[HSE06] BaPdSiGe2(100) surface (space group I4mm), thickness t = 4.5 Å: electronic DOS in a window of about ±0.2 eV centered on the Fermi energy = 0.453 states/eV per atom
[HSE06] MoPt2Ag(110) surface (space group P4/mmm), thickness t = 7.9 Å: electronic DOS in a window of about ±0.2 eV centered on the Fermi energy = 0.504 states/eV per atom
[rev-vdW-DF2] Sr2PbGe2 (space group Cmmm), (100) surface, 6.0 Å film: electronic DOS in a window of about ±0.2 eV centered on the Fermi energy = 0.853 states/eV per atom
[vdW-DF3-opt2] La2Co2Ge2N(010) surface (space group C2/m), thickness t = 7.9 Å: electronic DOS in a window of about ±0.2 eV centered on the Fermi energy = 0.825 states/eV per atom
[PBEsol] Ti2Co(001) surface (space group I4/mmm), thickness t = 9.5 Å: electronic DOS in a window of about ±0.2 eV centered on the Fermi energy = 1.393 states/eV per atom
[LDA] RhNi (space group I41/amd): electronic DOS in a window of about ±0.2 eV centered on the Fermi energy = 1.595 states/eV per atom, Fermi-surface average of vF = 2.598 10⁵ m/s
[vdW-DF-cx] SrNi2Si2N (space group I4/mmm): electronic DOS in a window of about ±0.2 eV centered on the Fermi energy = 0.330 states/eV per atom
[HSEsol] CuIn3(010) surface (space group P21/m), thickness t = 11.8 Å: electronic DOS in a window of about ±0.2 eV centered on the Fermi energy = 0.368 states/eV per atom
[HSE06] YNiIn (space group P-62m) (remark: doubtful): electronic DOS in a window of about ±0.2 eV centered on the Fermi energy = 0.549 states/eV per atom
[HSE06] La3Pt3P2(001) surface (space group Cmcm), thickness t = 7.7 Å: electronic DOS in a window of about ±0.2 eV centered on the Fermi energy = 0.467 states/eV per atom
[r²SCAN+D3(BJ)+SOC] Au7Ag5(010) surface (space group C2/m), thickness t = 13.0 Å: electronic DOS in a window of about ±0.2 eV centered on the Fermi energy = 0.267 states/eV per atom
[r²SCAN+SOC] In5P4As(11-20) surface (space group R-3m), thickness t = 5.8 Å: electronic DOS in a window of about ±0.2 eV centered on the Fermi energy = 0.603 states/eV per atom